First-principles data

crystal & symmetry & case & method & remark & result \\
\hline
trigonal Na2SnF6 & P-31m & - & r2SCAN meta-GGA & - & unit-cell parameter a 5.430 angstrom; unit cell dimension c 4.741 angstrom \\
tetragonal NbCoAl & I4mm & vanadium dopant on a Nb site, 1/9 substitution & r2SCAN meta-GGA & - & energy of substitution 0.18 eV \\
orthorhombic TaAs & Cmcm & - & vdW-DF-C09 & doubtful: it includes the strain energy of another functional's geometry & formation enthalpy -0.45 eV atom⁻¹ \\
tetragonal Ba2Mg4Sn3Ge & P-4m2 & neutral Sn monovacancy (5-fold site), supercell size: 30 atoms & r2SCAN meta-GGA & - & mean outward displacement of first-shell atoms from the defect site -0.013 angstrom; maximum atomic displacement in the host lattice 0.393 angstrom \\
orthorhombic BaInSb (100) surface & Pnma & 8.2 Å slab & r2SCAN+D3(BJ)-ATM & - & work function 3.41 eV \\
rhombohedral Ta2Mo5 & R-3m & neutral Mo monovacancy (next to 10 Mo and 4 Ta), 28-atom supercell, Ta-rich conditions & DFT (PBEsol) & - & ΔE_f 3.53 eV \\
Zn2OSe & I-42d & S substituting for Se, 1 in 8 & r2SCAN meta-GGA & - & energy of substitution -0.37 eV \\
hexagonal Hf4GaSnN2 (11-20) surface & P-6m2 & 4.8 Å slab & HSE12s & - & work function 3.46 eV \\